First-principles data

## Ca8As5S (I-4), Sb substituting for As (site 2 of 2), 1 in 10
LDA results
remark: doubtful: it includes the strain energy of another functional's geometry
substitution energy E$_{sub}$: 0.6 eV

## Sb2Se2Te (R-3m), Li substituting for Sb, 1 in 26
r²SCAN results
remark: doubtful: it includes the strain energy of another functional's geometry
substitution energy E$_{sub}$: -1.1 eV